Formula  Functional  DOS near E<sub>F</sub> (about ±0.4 eV) [states/eV per atom]
L12 TiRh<sub>3</sub>  LDA  0.868